{"formula": "isolated slab with 4 metal-atom layers built from bulk ferroelectric Pca21 ZrO2 in the (111) orientation", "case": "polar axis c, with 4 H2O taken up on each face and 1 × (H⁺ taken off on the positive face and H⁺ added on the negative face) per 46 Å² cell", "xc": "one-shot HSE06 on r2SCAN+rVV10 orbitals and geometries", "remark": "not checked against measurements; some molecules are loosely bound and turn easily; sensitive to the arrangement of H", "change in ionization potential relative to the bare film (from the bulk VBM, averaged over both surfaces) [eV]": -1.54}
{"formula": "isolated slab with 8 metal-atom layers built from bulk ferroelectric Pca21 HfO2 in the (101) orientation", "case": "polar axis c, 1×2 cell, with 1 × (OH⁻ added on the positive face and H⁺ added on the negative face) per 73 Å² cell", "xc": "one-shot HSE06 on r2SCAN+rVV10 orbitals and geometries", "remark": "not checked against measurements; sensitive to the arrangement of H", "change in ionization potential relative to the bare film (from the bulk VBM, averaged over both surfaces) [eV]": -0.13}
{"formula": "a free-standing (211) film of 5 cation layers cut from antipolar orthorhombic (Pbca) Hf0.5Zr0.5O2", "case": "indexed on a 10.0 × 5.2 × 5.1 Å cell, Hf and Zr in alternate planes, with 4 H2O taken up on each face per 90 Å² cell", "xc": "one-shot HSE06 on r2SCAN+rVV10 orbitals and geometries", "remark": "not checked against measurements; sensitive to the arrangement of H", "change in ionization potential relative to the bare film (from the bulk VBM, averaged over both surfaces) [eV]": -0.88}